DFT results

Fe8Mo2TiW [P3m1] by r2SCAN (remark: doubtful: it includes the strain energy of another functional's geometry) -> formation energy from the elements 0.37 eV per atom
TaNb2Al9 [Immm] by MACE-MPA-0 (machine-learned potential) -> formation energy from the elements -0.41 eV per atom
cubic F2Sr by PBE+D4 (remark: doubtful: it includes the strain energy of another functional's geometry) -> formation energy from the elements -3.98 eV per atom; vs lab value: formation enthalpy -1216.3 kJ/mol (298 K)
HfS6Zr, sheet by PBEsol -> formation energy from the elements -1.29 eV per atom